DFT results

ordered Ta1.5Nb1.5S4 (Pm) by rMS-RPBEl -> electronic density of states near the Fermi level (within about 0.4 eV) 0.415 states/eV per atom
ZrSn3Se8 (P2/m), isolated sheet, 2 layers by DFT (LDA) -> electron affinity (EA) 6.1 eV
NbMo2 (I4/mmm), (001) surface, 4.8 Å film by optPBE-vdW -> E_vac − E_F 4.0 eV
(110)-oriented FeCoNi3 surface (Cmcm), 13.8 Å film by DFT (LDA) -> E_vac − E_F 4.5 eV
VAl4O7 (Cmcm) by hybrid DFT (HSE06) -> calculated largest gap near E_F 2.321 eV, calculated E_LUMO − E_HOMO 2.321 eV, largest local spin magnetic moment μ_spin 2.434 μ_B
(001)-oriented ZrPdIn2 surface (Cmcm), 13.9 Å film by optB88-vdW (remark: doubtful: it includes the strain energy of another functional's geometry) -> surface formation energy 1.4 J m⁻²
TiNbPdZn (P4mm) by PET-OMAD-S (machine-learned potential) -> single-crystal elastic constant C44 54.97 GPa, Voigt-Reuss-Hill Poisson ratio ν_VRH 0.364, isotropic aggregate V_P 5.011 km/s, transverse acoustic velocity v_T in polycrystalline form 2.316 km/s, Debye temperature from elastic constants 312.1 K
In3AlGa2As3Sb3 (P31m) by DFT (PBEsol) -> bulk modulus 54 GPa
(111)-oriented AuCu3-type USn3 surface, 5.2 Å film by DFT (PBEsol) (remark: not the ground state; doubtful) -> electronic density of states near the Fermi level (within about 0.2 eV) 2.107 states/eV per atom, largest local spin magnetic moment μ_spin 2.348 μ_B
Sc5Si2Te (Fmmm) by hybrid DFT (HSE06) -> electronic density of states near the Fermi level (within about 0.4 eV) 0.897 states/eV per atom
Co8BC3 (C2/m) by hybrid DFT (HSE06) (remark: doubtful) -> mean atomic volume 9 Å³ per atom
Cs2NbClI5 (I4mm) by hybrid DFT (HSE06) -> electronic density of states near the Fermi level (within about 0.4 eV) 0.336 states/eV per atom
(11-20)-oriented Ta3AsP2 surface (P-6m2), 6.6 Å film by hybrid DFT (HSE06) (remark: doubtful: it includes the strain energy of another functional's geometry) -> surface formation energy 2.5 J m⁻²
Mg8LaZn4 (C2/m) by sX-LDA -> electronic density of states near the Fermi level (within about 0.4 eV) 0.325 states/eV per atom
Sc5BiTe4 (Immm) by SevenNet-l3i5 (machine-learned potential) -> mean atomic volume 26 Å³ per atom
La3Sc2Ge3 (P63/mcm), neutral Ge(Sc) defect, 32-atom cell by DFT (r2SCAN) -> average displacement of first-nearest-neighbor atoms away from the defect site 0.381 Å, maximum host-atom displacement 0.504 Å
(010)-oriented Sr2Cu surface (C2/m), 4.3 Å film by hybrid DFT (HSE06) (remark: doubtful: it includes the strain energy of another functional's geometry) -> surface formation energy 0.5 J m⁻²
Ag2NiAu (Cmmm) by hybrid DFT (HSE06) -> mean atomic volume 16 Å³ per atom
TiVC (I-4m2) by MS1 -> electronic density of states near the Fermi level (within about 0.4 eV) 0.578 states/eV per atom
PtNi3Si2 (P4mm) by DFT (r2SCAN) -> electronic density of states near the Fermi level (within about 0.4 eV) 0.230 states/eV per atom
V4HfTiO10 (Amm2), neutral v(O) defect (next to 2 Ti and 2 V), 48-atom cell by DFT (PBEsol) -> electronic density of states near the Fermi level (within about 0.4 eV) 0.635 states/eV per atom, spin polarisation near the Fermi level 92.52 %, total magnetic moment per cell 24 μ_B, largest local spin magnetic moment μ_spin 1.531 μ_B
(11-20)-oriented MgYPt2Si2 surface (P-3m1), 10.5 Å film by DFT (r2SCAN) -> ⟨d_NN⟩ 2.554 Å, film thickness (nucleus to nucleus) 8.886 Å, minimum interatomic distance 2.362 Å
La2Ni4GeSb3 (P-4m2) by DFT (r2SCAN) -> lattice parameter along the a axis 4.404 Å, unit cell dimension c 10.01 Å
Cu8O7 (I-4m2), neutral V(O) defect (site 5 of 5), 30-atom cell by DFT (r2SCAN) -> average displacement of first-nearest-neighbor atoms away from the defect site 0.003 Å, maximum host-atom displacement 1.543 Å